Computed values

Q: What does r²SCAN give for Al2 Au8 Mg1 (C2/m, no. 12)?
A: The interband ε2 (0.5 eV) is 105, the interband ε2 (0.75 eV) is 73, the interband ε2 (1 eV) is 55, the interband ε2 (1.25 eV) is 37, the interband ε2 (1.5 eV) is 26 and the interband ε2 (2 eV) is 16.

Q: What does r2SCAN+rVV10 give for Sc1 Te2 (C2/m, no. 12)?
A: The interband ε2 (3 eV) is 19 and the interband ε2 (5 eV) is 7.8.

Q: What does r2SCAN+rVV10 give for Al1 Te3 Y4 (Cmmm, no. 65)?
A: The interband ε2 (0.5 eV) is 17, the interband ε2 (0.75 eV) is 18, the interband ε2 (1 eV) is 18, the interband ε2 (1.25 eV) is 14, the interband ε2 (1.5 eV) is 11 and the interband ε2 (2 eV) is 7.5.

Q: What does r²SCAN give for Ag1 Zn1 Zr2 (P4mm, no. 99)?
A: The interband ε2 (3 eV) is 14 and the interband ε2 (5 eV) is 7.5.

Task: estimate the r²SCAN result for Hf5 N5 O2 (C2/m, no. 12).
Answer: interband ε2 (3 eV) 2.0 and interband ε2 (5 eV) 6.4

Q: What does r²SCAN give for Au1 Y2 (Pnma, no. 62)?
A: The interband ε2 (0.5 eV) is 41, the interband ε2 (0.75 eV) is 24, the interband ε2 (1 eV) is 25, the interband ε2 (1.25 eV) is 23, the interband ε2 (1.5 eV) is 21 and the interband ε2 (2 eV) is 17.

Task: estimate the r²SCAN result for Al3 Hf1 Ru1 (Pm-3m, no. 221).
Answer: interband ε2 (3 eV) 13 and interband ε2 (5 eV) 11

Q: What does r²SCAN give for Pt1 Sb1 Zn1 (F-43m, no. 216)?
A: The interband ε2 (0.5 eV) is 10, the interband ε2 (0.75 eV) is 18, the interband ε2 (1 eV) is 15, the interband ε2 (1.25 eV) is 12, the interband ε2 (1.5 eV) is 11 and the interband ε2 (2 eV) is 9.1.